Simulation summary

CeSnO4 (R-3m), (2,2) superlattice; HSE06; bulk modulus B_0 213 GPa